ωB97M-V//ωB97X-D3(BJ) run on exchange reaction W(CH3)6(g) + Si2H6(g) → WH(CH3)5(g) + CH3SiH2SiH3(g) finished: Eckart tunnelling correction κ for the highest-energy TS at 100 °C = 1, Eckart tunnelling correction κ for the highest-energy TS at 200 °C = 1, Eckart tunnelling correction κ for the highest-energy TS at 300 °C = 1, Eckart tunnelling correction κ for the highest-energy TS at 400 °C = 1
ωB97M-V//ωB97X-D3(BJ) run on gas-phase oxidative addition MoHCp(CO)2 + H2O → MoH2Cp(OH)(CO)2 finished: Eckart tunnelling correction κ for the highest-energy TS at 100 °C = 2.9, Eckart tunnelling correction κ for the highest-energy TS at 200 °C = 1.9, Eckart tunnelling correction κ for the highest-energy TS at 300 °C = 1.6, Eckart tunnelling correction κ for the highest-energy TS at 400 °C = 1.4
ωB97M-V//ωB97X-D3(BJ) run on the gas-phase ligand exchange TaH(CH3)2Cl2 + AlH3 → TaH2(CH3)Cl2 + AlH2(CH3) finished: Eckart tunnelling correction κ for the highest-energy TS at 100 °C = 1, Eckart tunnelling correction κ for the highest-energy TS at 200 °C = 1, Eckart tunnelling correction κ for the highest-energy TS at 300 °C = 1, Eckart tunnelling correction κ for the highest-energy TS at 400 °C = 1
ωB97M-V//ωB97X-D3(BJ) run on gas-phase abstraction Ni(dmap)_2 + CH3 → Ni(CH3N(CH3)CH2C(CH3)O)(dmap) + CH4, dmap = 1-dimethylamino-2-propoxide, dmap: 1-dimethylamino-2-propoxide finished: Eckart tunnelling correction κ for the highest-energy TS at 100 °C = 2.1, Eckart tunnelling correction κ for the highest-energy TS at 200 °C = 1.6, Eckart tunnelling correction κ for the highest-energy TS at 300 °C = 1.4, Eckart tunnelling correction κ for the highest-energy TS at 400 °C = 1.3